We ran r²SCAN on r²SCAN+rVV10 geometries on the reaction Hf-O + NH3 → Hf-NH2 + H-O of one molecule with one Hf-O bond in vitreous HfAl<sub>2</sub>O<sub>5</sub> (one site picked for a low-lying product, d(Hf–O) = 1.96 Å, ∠Hf–O–Hf = 139°, attacked Hf bound to 6 O, leaving O to 2 Hf) (remark: barely checked against measurements; a learned potential made the glass; other bonds change too; probably about 0.2 eV too low, to judge by coupled cluster on molecules; the search is unsure in glasses with a metal; includes the molecule's move from another atom, where it may react more easily; leaves out any barrier to the bond's final parting) and found that its activation barrier (from the molecule's lowest state beside the bond) is 1.01 eV.